DFT results

GaPd12Y4 (#229)
functional: r²SCAN
interband ε_2 at 0.5 eV: 24
interband ε_2 at 0.75 eV: 11
interband ε_2 at 1 eV: 29
interband ε_2 at 1.25 eV: 37
interband ε_2 at 1.5 eV: 28
interband ε_2 at 2 eV: 27

Zr6InBi (Amm2)
functional: r²SCAN
interband ε_2 at 3 eV: 15
interband ε_2 at 5 eV: 9.6

AgBiMg2 (#123)
functional: r²SCAN
interband ε_2 at 0.5 eV: 95
interband ε_2 at 0.75 eV: 86
interband ε_2 at 1 eV: 36
interband ε_2 at 1.25 eV: 19
interband ε_2 at 1.5 eV: 20
interband ε_2 at 2 eV: 16

A15 Nb3Te
functional: r²SCAN
interband ε_2 at 0.5 eV: 34
interband ε_2 at 0.75 eV: 27
interband ε_2 at 1 eV: 32
interband ε_2 at 1.25 eV: 40
interband ε_2 at 1.5 eV: 40
interband ε_2 at 2 eV: 43

BaRh2Si2 (#70)
functional: r²SCAN
interband ε_2 at 3 eV: 8.4
interband ε_2 at 5 eV: 6.4

PtSi2Zr6 (#189)
functional: r²SCAN
interband ε_2 at 0.5 eV: 83
interband ε_2 at 0.75 eV: 42
interband ε_2 at 1 eV: 30
interband ε_2 at 1.25 eV: 30
interband ε_2 at 1.5 eV: 28
interband ε_2 at 2 eV: 21

IrMn4Ta (#216)
functional: r²SCAN
interband ε_2 at 3 eV: 20
interband ε_2 at 5 eV: 12

LaPdSn3 (I4mm)
functional: r²SCAN
interband ε_2 at 0.5 eV: 57
interband ε_2 at 0.75 eV: 40
interband ε_2 at 1 eV: 35
interband ε_2 at 1.25 eV: 38
interband ε_2 at 1.5 eV: 34
interband ε_2 at 2 eV: 25

Ni6PtRh (#123)
functional: r²SCAN
interband ε_2 at 3 eV: 11
interband ε_2 at 5 eV: 4.9

AgPdZn6 (#187)
functional: r²SCAN
interband ε_2 at 0.5 eV: 76
interband ε_2 at 0.75 eV: 21
interband ε_2 at 1 eV: 12
interband ε_2 at 1.25 eV: 8.3
interband ε_2 at 1.5 eV: 6.3
interband ε_2 at 2 eV: 4.6

C3MoSc2W (#8)
functional: r²SCAN
interband ε_2 at 0.5 eV: 42
interband ε_2 at 0.75 eV: 45
interband ε_2 at 1 eV: 36
interband ε_2 at 1.25 eV: 25
interband ε_2 at 1.5 eV: 21
interband ε_2 at 2 eV: 14

HfMg4Pd15 (#123)
functional: r²SCAN
interband ε_2 at 0.5 eV: 103
interband ε_2 at 0.75 eV: 46
interband ε_2 at 1 eV: 24
interband ε_2 at 1.25 eV: 16
interband ε_2 at 1.5 eV: 16
interband ε_2 at 2 eV: 20

B2InTi2 (#65)
functional: r²SCAN
interband ε_2 at 0.5 eV: 24
interband ε_2 at 0.75 eV: 26
interband ε_2 at 1 eV: 28
interband ε_2 at 1.25 eV: 26
interband ε_2 at 1.5 eV: 22
interband ε_2 at 2 eV: 18

Ag2AuZn6 (C2/m)
functional: r²SCAN
interband ε_2 at 0.5 eV: 53
interband ε_2 at 0.75 eV: 32
interband ε_2 at 1 eV: 28
interband ε_2 at 1.25 eV: 26
interband ε_2 at 1.5 eV: 24
interband ε_2 at 2 eV: 9.9

Rh5Sc2Si (#55)
functional: r²SCAN
interband ε_2 at 3 eV: 18
interband ε_2 at 5 eV: 12

In9Ni2 (#10)
functional: r²SCAN
interband ε_2 at 3 eV: 11
interband ε_2 at 5 eV: 3.2